Calculated properties

Formula & Symmetry & Case & Method & Remark & Substitution energy [eV] \\
\hline
RhPtGe & F$\bar{4}$3m & Co$_{Rh}$, substitution level 1/8 & PBEsol & - & 0.88 \\
Sc$_5$ZrAu$_4$ & P4/mmm & Zn$_{Au}$ (site 2 of 2), substitution level 1/16 & MACE-MPA-0 (machine-learned potential) & - & 0.83 \\
magnesium aluminate spinel & Fd$\bar{3}$m & Ge$_{Al}$, substitution level 1/16 & PBEsol & - & 5.77 \\
B$_5$N$_3$As$_2$ & Cm & Te$_{As}$ (site 1 of 2), substitution level 1/6 & LDA & doubtful: it includes the strain energy of another functional's geometry & 4.34 \\
ZnIn$_3$AsSe$_4$ & P1 & Ge$_{In}$ (site 2 of 3), substitution level 1/12 & SevenNet-0 (machine-learned potential) & - & 0.83 \\
chalcopyrite magnesium germanium phosphide & - & Pt$_{Ge}$, substitution level 1/8 & PBEsol & - & 1.12 \\
tetragonal strontium molybdate & - & Ba$_{Sr}$, substitution level 1/8 & r2SCAN+D3(BJ) & - & 0.28 \\
Ca$_5$Y$_3$S$_8$ & R$\bar{3}$m & Hf$_{Ca}$ (site 1 of 3), substitution level 1/10 & HSE06 & doubtful & 2.66 \\
MgPtAgGa & F$\bar{4}$3m & In$_{Mg}$, substitution level 1/8 & r2SCAN+SOC & doubtful: it includes the strain energy of another functional's geometry & 0.95 \\
Co$_3$Sn$_7$ & Im$\bar{3}$m & Sb$_{Sn}$ (7-fold site), substitution level 1/28 & r2SCAN & - & 0.25 \\
SeS & P212121 & Cl substituting for Se (site 2 of 2), 1 in 16 & LDA & doubtful: it includes the strain energy of another functional's geometry & 0.19 \\
Cd$_6$HgSe$_3$Te$_4$ & Imm2 & Sb$_{Te}$ (site 1 of 4), substitution level 1/8 & r2SCAN & - & 1.77 \\
Hf$_4$SeS & P$\bar{6}$m2 & P$_{S}$, substitution level 1/4 & HSE06 & - & 0.32 \\
Ag4SnBi & F-43m & Si substituting for Bi, 1 in 4 & r2SCAN & doubtful & 0.79 \\
braggite PdPt$_3$S$_4$ & - & As$_{S}$, substitution level 1/16 & HSE06 & doubtful: it includes the strain energy of another functional's geometry & 1.39 \\
Mn5Si3-type Zr$_5$Si$_3$ & P6$_3$/mcm & Bi$_{Zr}$ (8-fold site), substitution level 1/20 & r2SCAN+SOC & - & 3.54 \\